First-principles data

According to HSE06 hybrid DFT, AlCo₂Ni (No. 123) (remark: doubtful: it relaxed to a cell whose proportions differ from the given one's by over 8%) has a near-Fermi-level density of states (DOS, window half-width ≈ 0.4 eV) of 0.288 states/eV per atom, a spin polarization P close to the Fermi level of -1.40 % and a largest atomic spin magnetic moment of 1.992 μ_B. At the DFT (PBEsol) level, K₄IBrCl₂F₄ (No. 38) (under biaxial strain of -3% in the (001) plane) shows a frequency of the lowest Γ-point optical mode (negative values denote imaginary frequencies) of 47.45 cm^-1, a mean clamped-ion dielectric constant of 2.675 and a long-wavelength refractive index n∞ averaged over polarisation directions of 1.636.